Calculated properties

Within GGA-PBEsol, Pt2PdTe6 (P-31m) (remark: without LO-TO splitting) is found to have a highest Γ-point phonon frequency of 177 cm⁻¹.
PdSbSr (I41md) was studied in GGA-PBEsol (remark: without LO-TO splitting), where its highest Γ-point phonon frequency equals 202 cm⁻¹.
Ag3AsSe4 (Pmn21) was studied in GGA-PBEsol (remark: without LO-TO splitting), where its highest Γ-point phonon frequency equals 261 cm⁻¹.
Within GGA-PBEsol, Co5Ni (P-62m) (remark: without LO-TO splitting) is found to have a highest Γ-point phonon frequency of 303 cm⁻¹.
C5Nb4V (C2/m) was studied in MACE-MPA-0 (machine-learned potential) (remark: without LO-TO splitting), where its highest Γ-point phonon frequency equals 659 cm⁻¹.
Within GGA-PBEsol, AuBr6Cs2Mn (I4/mmm) (remark: without LO-TO splitting) is found to have a highest Γ-point phonon frequency of 268 cm⁻¹.
Within GGA-PBEsol, Cu2CdIn2Se5 (Cm) (remark: without LO-TO splitting) is found to have a highest Γ-point phonon frequency of 222 cm⁻¹.
Within PET-OMat-S (machine-learned potential), Al2Ni2Ru3Ti3 (Amm2) (remark: without LO-TO splitting) is found to have a highest Γ-point phonon frequency of 360 cm⁻¹.
Within GGA-PBEsol, Pd2SbY (P63/mmc) (remark: without LO-TO splitting) is found to have a highest Γ-point phonon frequency of 175 cm⁻¹.
Nb4NiRu5 (C2/m) was studied in PET-OMat-S (machine-learned potential) (remark: without LO-TO splitting), where its highest Γ-point phonon frequency equals 242 cm⁻¹.
Ru4Ti3W (R-3m) was studied in SevenNet-0 (machine-learned potential) (remark: without LO-TO splitting), where its highest Γ-point phonon frequency equals 190 cm⁻¹.